With MACE-MPA-0 (machine-learned potential), we obtain for Cd2ZnSe3 [#156] a formation energy per atom of -0.6 eV per atom.
With PBE+D3(BJ), we obtain for GeSn3S5Se3 [Pm] (-0.8% biaxial strain in the (001) plane) a volume of 23 Å³/atom.
Calculations on TaNbSe5 [#107] (at 4 GPa) with DFT-PBEsol yield a relative volume variation of -10.76 %.
Calculations on ZrTa2Nb3N6 [C2/m] with DFT-PBE (remark: doubtful: the cell's symmetry or starting geometry may have kept it from a lower structure) yield a lattice parameter a of 13.71 angstrom, a lattice constant b of 3.125 angstrom, a c lattice constant of 6.326 angstrom, a theoretical density of 10.24 g/cm³, an average nearest-neighbour interatomic distance of 2.189 angstrom and an angle β between the conventional lattice vectors a and c of 102.5 °.